Q: What does PBEsol ΔSCF on r²SCAN geometries give for the (Ta_Hf + C_O) complex in monoclinic hafnium oxide (charge +3, on the O site with 3 Hf at 2.04 to 2.14 Å, atom: C with 2 O at 1.52 Å, 1 Ta at 2.03 Å and 2 Hf at 2.37 to 2.80 Å, part of the defect) (remark: such values missed their lab check)?
A: The core-level C 1s binding-energy shift (relative to interstitial C at charge +4) is -5.38 eV.

Q: What does HSE06 ΔSCF on r²SCAN+rVV10 geometries give for a C atom (in a molecule with no bond to the surface; bonded to 3 H and O; one of 3 alike) of intact adsorbed Si(nPr)(OMe)3 on SiO2(101) (α-cristobalite, OSiMe3: 2.4 nm⁻², OH: 2.4 nm⁻²) (areal coverage of 0.61 per square nanometer) (remark: not checked against measurements; one of several forms of this termination)?
A: The core-level C 1s binding-energy shift (relative to C bonded to 3 H and O in gaseous Si(nPr)(OMe)3, a mean over 3 such atoms) is -0.93 eV.